First-principles data

## bare Pnma-NiSi(010) (shortest cell edge along b), surface Si atom (bonded to 4 Ni and Si, and to O of the adsorbate; level with the adsorbate-free surface's top heavy atom) beside intact adsorbed MeOH, adsorbed at a surface density of 0.89 × 10¹⁴ per cm²
r²SCAN ΔSCF on r²SCAN+rVV10 geometries results
remark: its lab check passed, but had no case like this; the thin slab distorts; the surface is metastable, as it has a lower form
Si 2p3/2 core-level binding energy (CLBE, Fermi-level reference, aligned to one measured peak): 100.03 eV
Si 2p3/2 binding energy shift relative to the substrate peak: 0.46 eV
initial-state contribution to the substrate-referenced silicon 2p3/2 binding-energy shift: 0.36 eV
screening component of the substrate-referenced silicon 2p3/2 binding-energy shift: 0.10 eV